Computed values

Within r2SCAN, La₂IrPt [P3̄m1] is found to have an atomic volume of 25.9 Å³/atom.
As measured, Rh2FeSn (I4/mmm) has a saturation moment per atom of 0.76 μB (tetragonally distorted Heusler, from low-field study). tetragonal Heusler Rh₂FeSn was studied in r2SCAN, where its highest magnetic moment on any atom equals 3.38 μB, its magnetization equals 0.81 T and its absolute spin polarisation at the Fermi level equals 8 %.
Within r2SCAN+rVV10, CuBr [P63/mmc] is found to have a magnetic moment of 0.00 μB/atom.
Ca4Mn3SnO12 [P21/c] was studied in r2SCAN+U, where its magnetic moment equals 0.45 μB/atom.
Within r2SCAN, Zr3Pt2Ga [Fd-3m] is found to have a ΔE_f of -0.88 eV per atom.
Within r2SCAN+rVV10, Ac₂ZrO₄I₂ [I4/mmm] is found to have a ΔE_f of -3.12 eV per atom.
H₃B₇O₆S₃ [R3] was studied in PBE, where its theoretical energy gap equals 3.56 eV.
Within r2SCAN+D4, ZrH₂Si₂O₅ [C2] is found to have an atomic volume of 15.8 Å³/atom.